Computed values

- Y3RhGa3 [C2/m]: DFT (r2SCAN) main component V_zz of the EFG tensor at Rh -7.26 ×10²¹ V/m², EFG asymmetry parameter η at the Rh site 0.12
- GaV₇ [I4/mmm]: DFT (r2SCAN) optical absorption per unit volume of a small spherical particle in water between 400 and 700 nm 11 μm²/μm³, optical absorption per unit volume of a small spherical particle in water between 700 and 1350 nm 3.7 μm²/μm³
- CH₁₀BN₃ [I4₁/amd]: r²SCAN+rVV10 main component V_zz of the EFG tensor at C 2.65 ×10²¹ V/m², EFG asymmetry parameter η at the C site 0.06, main component V_zz of the EFG tensor at B -0.20 ×10²¹ V/m², EFG asymmetry parameter η at the B site 0.74, absolute value of the nuclear quadrupole coupling constant of boron 0.198 MHz, highest nuclear quadrupole resonance frequency of boron 0.108 MHz
- Mg₃Sr₂Si₄ [C2/m]: DFT (r2SCAN) interband part of Im ε(ω) at a photon energy of 0.5 eV 24, interband part of Im ε(ω) at a photon energy of 0.75 eV 18, interband part of Im ε(ω) at a photon energy of 1 eV 13, interband part of Im ε(ω) at a photon energy of 1.25 eV 13, interband part of Im ε(ω) at a photon energy of 1.5 eV 12, interband part of Im ε(ω) at a photon energy of 2 eV 14
- UTlKO₄ [I4mm]: r²SCAN shifted to the HSE06 gap refractive index in the long-wavelength limit 2.02, electronic dielectric constant 4.08, n at 589 nm 2.08, optical birefringence (λ → ∞) 0.047, birefringence (λ = 589 nm) 0.034, V-number 24
- C₁₇H₁₇ClN₂O₂ [Pc]: r²SCAN+rVV10 main component V_zz of the EFG tensor at Cl 35.0 ×10²¹ V/m², EFG asymmetry parameter η at the Cl site 0.10, absolute value of the nuclear quadrupole coupling constant of chlorine 69.1 MHz, highest nuclear quadrupole resonance frequency of chlorine 34.6 MHz
- GaIr₃Y₃ [Cmcm]: DFT (r2SCAN) number of 4p electrons per gallium atom in filled states 2.2, E_F-referenced center of mass of the occupied Ga 4p partial DOS -3.52 eV
- Ca2PdPt3Sn4 [P-4m2]: DFT (r2SCAN) absolute value of the nuclear quadrupole coupling constant of palladium 69.7 MHz, highest nuclear quadrupole resonance frequency of palladium 20.9 MHz